First-principles data

Calculations on epsilon-dititanium nitride(001) surface in P4<sub>2</sub>/mnm, no. 136 (9.1 Å film) with r²SCAN yield a surface energy σ of 2.92 J/m².

With r2SCAN+rVV10, we obtain for hexagonal Ti<sub>3</sub>Co<sub>3</sub>Si<sub>2</sub>Ge in P-6, no. 174 a net spin moment of 0.15 μB/atom.

Calculations on orthorhombic NbW<sub>2</sub>Mo<sub>3</sub> in Amm2, no. 38 with MACE-MPA-0 (machine-learned potential) yield a volume of 16.2 Å³/atom.

With PBE, we obtain for the neutral C self-interstitial in Nb<sub>2</sub>AlC MAX phase (under -0.75% of biaxial strain in the (0001) plane (on the ordered crystal's own axes), 32-atom cell) a max. displacement of host atoms of 0.183 Å.

Calculations on ZrO2 in Pca21 with PBEsol yield an E<sub>f</sub> of -3.54 eV atom⁻¹. Experiment gives ZrO2 (monoclinic, P21/c) a formation enthalpy of -1100 kJ/mol (298 K).

Calculations on the (010) surface of LiAsSe2 in Cc (8.1 Å film) with PET-OMat-S (machine-learned potential) yield a surface energy σ of 0.18 J/m².

With HSE06@PBE, we obtain for Br incorporated on the Cl sublattice (site 1 of 3) in monoclinic Na<sub>3</sub>Ag<sub>2</sub>Cl<sub>5</sub> in C2/m, no. 12 (1 in 15) a computed largest energy gap near the Fermi level of 4.131 eV and a computed ε(lowest unoccupied) − ε(highest occupied) of 4.131 eV.

Calculations on orthorhombic NiAl<sub>2</sub>(001) surface in Immm, no. 71 (8.0 Å film) with MEAM (force field) yield a surface energy σ of 1.12 J/m².

With RPBE, we obtain for monoclinic yttrium tantalate (YTaO<sub>4</sub>) in P2<sub>1</sub>, no. 4 a hole effective mass m<sub>h</sub>* harmonically averaged over directions of 1.843 m_e.

With LDA, we obtain for the (100) surface of alpha-PbO2-type GeO2 in Pbcn (4.3 Å film) an E<sub>vac</sub> − E<sub>VBM</sub> of 8.47 eV.

With LDA, we obtain for orthorhombic In<sub>2</sub>AlAs<sub>3</sub>(100) surface in Imm2, no. 44 (8.4 Å film) (remark: doubtful: it includes the strain energy of another functional's geometry) a surface energy σ of 0.70 J/m².

Calculations on orthorhombic CoCuO<sub>4</sub>(100) surface in Cmmm, no. 65 (6.0 Å film) with revPBE (remark: doubtful: the run may have ended in a false, metastable or unconverged electronic or spin state) yield a net spin moment of 0.12 μB/atom.